DFT results

With r2SCAN on HSE06 geometries, we obtain for Be_Al–Mg_Al in wurtzite AlN (-1 charge state, S = 1/2, symmetry close to Cs) a total net spin on aluminum atoms of 0.00 electrons, a total net spin on beryllium atoms of -0.01 electrons, a total net spin on magnesium atoms of 0.03 electrons and a total net spin on nitrogen atoms of 0.97 electrons.